{"formula": "reconstructed hydroxylated tetragonal SrTiO3(001) with SrO termination, μ2-OH bridging two Sr plus lattice OH, after substitution of 6.6 OH/nm² by Br", "case": "surface area of 1.21 nm² per cell", "xc": "r²SCAN+rVV10", "remark": "a rebuilt layer, which a real surface needn't reach", "shift of the vacuum level from the unmodified surface (against the potential deep in the slab) [eV]": 2.91}